* ordered Al0.25Ga0.75Te0.25Se0.5S0.25 (Pm): HSE06+D3(BJ) bulk elastic modulus 35 GPa
* HfTiRuZn (I4/mmm): GGA-PBEsol bulk elastic modulus 162 GPa
* ordered CsNa0.5Li0.5Se (P-4m2): PET-MAD-S 1.6 (machine-learned potential) bulk elastic modulus 20 GPa
* La5YAu4Zn2 (I4mm): MACE-MPA-0 (machine-learned potential) bulk elastic modulus 58 GPa
* TiNb2Sb (P42/mmc): GGA-PBEsol bulk elastic modulus 167 GPa
* Al7P2As5 (R3m): GGA-PBEsol bulk elastic modulus 76 GPa
* Rb2PdH2 (I4/mmm): GGA-PBEsol bulk elastic modulus 17 GPa
* chalcopyrite AgAlTe2: GGA-PBEsol bulk elastic modulus 50 GPa
* LiSr2NTe (P4/mmm): PET-OMAD-S (machine-learned potential) bulk elastic modulus 49 GPa
* ordered YMn2Sn1.5Si0.5 (Amm2): GGA-PBEsol (remark: not the ground state) bulk elastic modulus 105 GPa
* In3Ga4P6As (R3m): PET-OMat-S (machine-learned potential) bulk elastic modulus 65 GPa
* MgZn5O6 (P31m): PET-MAD-S 1.6+D3(BJ) (machine-learned potential) bulk elastic modulus 146 GPa
* Nb2CoIr3 (R-3m): GGA-PBEsol bulk elastic modulus 294 GPa
* Cd6S2Te3Se (Cm): GGA-PBEsol bulk elastic modulus 47 GPa
* LiCdSb (P63mc): GGA-PBEsol bulk elastic modulus 42 GPa
* MgMo2S4 (Fd-3m): PET-MAD-S 1.6 (machine-learned potential) bulk elastic modulus 99 GPa
* Ba2In2O5 (C2/m): SevenNet-l3i5 (machine-learned potential) bulk elastic modulus 67 GPa
* Ge4Se2STe (Cmmm): LDA bulk elastic modulus 68 GPa
* ordered KSe0.75S0.25 (P3m1): MACE-MPA-0 (machine-learned potential) bulk elastic modulus 14 GPa
* CaAl2La (Fm-3m): GGA-PBEsol bulk elastic modulus 48 GPa
* Ir2ZnGa (P4/mmm): HSE06 bulk elastic modulus 239 GPa
* Li2YRhO4 (P2/m): GGA-PBEsol bulk elastic modulus 109 GPa
* Ta4Nb4NiPd3 (I4mm): r²SCAN bulk elastic modulus 202 GPa
* Mg2AgZnHg2 (C2/m): HSE06 bulk elastic modulus 64 GPa